Simulation summary

CuIn2PS2 (I-4m2) | PET-OMat-S (machine-learned potential) (remark: without LO-TO splitting) | maximum zone-center phonon frequency (no LO-TO splitting): 316 cm^-1
LaBaS2F (P4/nmm) | optPBE-vdW (remark: without LO-TO splitting) | maximum zone-center phonon frequency (no LO-TO splitting): 360 cm^-1
BiLi4K2Sb (Pmm2) | PET-MAD-S 1.6 (machine-learned potential) (remark: without LO-TO splitting) | maximum zone-center phonon frequency (no LO-TO splitting): 380 cm^-1
ordered Cd0.75Zn0.25Se (P-4m2) | r2SCAN (remark: without LO-TO splitting) | maximum zone-center phonon frequency (no LO-TO splitting): 210 cm^-1
ordered Mg0.6Zn0.4Se (I-4m2) | PBEsol (remark: without LO-TO splitting) | maximum zone-center phonon frequency (no LO-TO splitting): 339 cm^-1
Ga2Fe2YC (P4/mmm), -3% biaxial strain in the (001) plane | SOGGA (remark: without LO-TO splitting) | maximum zone-center phonon frequency (no LO-TO splitting): 713 cm^-1
CuMo3 (Cmmm) | PET-OMAD-S (machine-learned potential) (remark: without LO-TO splitting) | maximum zone-center phonon frequency (no LO-TO splitting): 264 cm^-1
ZrTa2N3 (Ima2) | PBEsol (remark: without LO-TO splitting) | maximum zone-center phonon frequency (no LO-TO splitting): 679 cm^-1